Simulation summary

When the (001) surface of BaCuO2 (Cmcm) (8.0 Å film) is calculated with GGA-PBEsol, the EA is 3.1 eV.
When ordered Sc$_{0.5}$Al$_{0.5}$N (P3m1) is calculated with GGA-PBEsol, the a-axis lattice constant is 3.311 Å and the unit cell dimension c is 15.47 Å.